Computed values

DFT-PBEsol predicts that Pd3In (Pm-3m) has a density of states within about 0.4 eV of the Fermi level of 0.777 states/eV per atom, a shear modulus (Hill average) of 46.97 GPa, a Young's modulus (Hill average) of 129.2 GPa, an elastic constant C11 of 203.0 GPa, an elastic constant C12 of 158.0 GPa and an elastic constant C44 of 76.48 GPa.
DFT (LDA) gives the ScHfAg4(110) surface (P4/mmm) (slab thickness = 9.9 Å) a density of states within about 0.2 eV of the Fermi level of 0.714 states/eV per atom.
HSE12 predicts that the Pt3Ni(110) surface (Pmmm) (slab thickness = 4.4 Å) has a calculated band gap of 0.00 eV.
MS-B86bl predicts that Au substituting for Rh in TaNbMoRh (F-43m) (1 in 8) (remark: doubtful: it includes the strain energy of another functional's geometry) has a substitution energy of 1.17 eV.
DFT-PBEsol predicts that Cu substituting for Sn in SnGe5SeTe5 (P1) (1 in 4) (remark: doubtful: the cells may differ in a second way, such as a distortion that only some of them made, so their differences needn't come from the stated change) has a mean distance from the doped site to its 6 nearest neighbours of 2.888 Å.
DFT-r2SCAN gives neutral interstitial Ar in Na2ZrF6 (P-31m) (relative to the pure elements, supercell of 27 atoms) a defect formation energy of 1.95 eV.
DFT-HSE06 predicts that As-site Ge (site 5 of 6) in In3Ga4PAs6 (Cm) (Ge doping level: 8.33%) has a calculated widest gap near the Fermi level of 0.377 eV and a calculated gap between filled and empty levels of 0.000 eV.
DFT-HSE06 gives the ScZr2Ni2(100) surface (P4/mbm) (slab thickness = 14.5 Å) (remark: doubtful: it includes the strain energy of another functional's geometry) a surface energy of 1.65 J/m².
DFT-r2SCAN gives a (11-20)-oriented film of KYbS2 (approximately 8 Å thick, with Rb on the outermost K sites) (remark: 4f levels left out) an electron affinity of 1.81 eV.
SevenNet-0 (machine-learned potential) gives TiW3N4 (Imm2) a volume of 10.3 Å³ per atom.
SG4 gives Ba2Ga3Al4Si (P-4m2) (remark: doubtful) a density of states within about 0.4 eV of the Fermi level of 0.242 states/eV per atom.
DD-RSH-CAM gives Hf4ZrS9Se (P3m1) a calculated widest gap near the Fermi level of 1.440 eV and a calculated gap between filled and empty levels of 1.440 eV.
HSE12s predicts that the Ag2SiS3(100) surface (Cmc21) (slab thickness = 17.1 Å) has an electron affinity of 3.60 eV.
SevenNet-0+D3(BJ) (machine-learned potential) predicts that Mg-site Ba in geikielite (MgTiO3) (R-3) (substitution level 1/14) has a substitution energy of 1.95 eV.
rev-vdW-DF2 gives Sn-site In in SnGe3SeTe3 (Pm) (substitution level 1/4) a substitution energy of 0.11 eV.
DFT-HSE06 predicts that Mn2ZnC (P63/mmc) has a net moment of 1.40 μB per atom.
MACE-MPA-0 (machine-learned potential) gives the VPtGa(110) surface (I4mm) (slab thickness = 3.9 Å) a surface energy of 1.56 J/m².
DFT-r2SCAN gives the (010) surface of Rh2AsBi (P21/c) (9.8 Å film) a mean distance to the nearest neighbour of 2.470 Å, a distance between the film's outermost nuclei of 8.935 Å and a shortest distance between two atoms of 2.356 Å.
HISS predicts that CaIrGa4 (Pmma) has a density of states within about 0.4 eV of the Fermi level of 0.204 states/eV per atom.
DFT-r2SCAN gives a neutral missing Cu atom in Y2NiCuC (P4/mmm) (periodic cell with 30 atoms) a mean outward shift of the defect site's first shell of neighbours of 0.021 Å and a largest shift of a host atom of 0.023 Å.
DFT-HSE06 gives Ga substituting for Si in In2Si2O7 (C2/m) (1 in 8) a calculated widest gap near the Fermi level of 2.620 eV, a calculated gap between filled and empty levels of 1.902 eV, a net spin moment of the cell of 1 μB and a largest spin moment on one atom of 0.416 μB.
DFT-PBEsol gives the MgPd2As(001) surface (Pnma) (slab thickness = 14.0 Å) a surface energy of 1.09 J/m².
DFT-HSE06 gives a neutral Bi antisite on the Mn site in Mn2BiTe (P-6m2) (periodic cell with 32 atoms) a net spin moment of the cell of 59.37 μB and a largest spin moment on one atom of 4.362 μB.
HISS predicts that a sheet of C2N2H5Cl (Cmc21) (1 layer) (remark: doubtful) has an electron affinity of 1.61 eV.
SevenNet-l3i5 (machine-learned potential) predicts that Ta5Ru6Ni (Immm) (remark: doubtful: it relaxed to a cell whose proportions differ from the given one's by over 8%) has an energy of formation of -0.34 eV per atom.
DFT-HSE06 gives a neutral I interstitial in SrHOI (P63mc) (relative to the pure elements, supercell of 32 atoms) a defect formation energy of 2.31 eV.
AM05 predicts that Mg2ZnHgTe4 (Pm) has a hole mass (harmonic mean over directions) of 0.261 m_e and an energy of mixing from MgHgTe2 and MgZnTe2 in the Pmn21 structure of 1.172 meV/atom.
DFT-HSE06 gives a neutral C interstitial in La4IrPdTe2 (P2/m) (32-atom cell) a density of states within about 0.4 eV of the Fermi level of 0.457 states/eV per atom.
DFT-HSE06 gives the Zr2AlSi2(010) surface (C2/c) (slab thickness = 7.8 Å) (remark: doubtful: the k-mesh, or the interpolation on it, may be too coarse) a work function of 3.77 eV.
DFT-PBEsol gives a (100)-oriented film of BaFeSi3 (about 8 Å thick, orientation given in the ordered crystal's axes, with cobalt in place of the outermost iron) a mean distance to the nearest neighbour of 2.464 Å, a height between the outermost atoms of 6.884 Å and a distance from a replaced site to the nearest atom of the rest of the film of 2.252 Å.
DFT-r2SCAN gives the InSnSb(11-20) surface (R3m) (slab thickness = 4.2 Å) a work function of 4.56 eV.
PET-OMat-S (machine-learned potential) gives HfZrPd12In2 (I4/mmm) a bulk modulus of 153 GPa.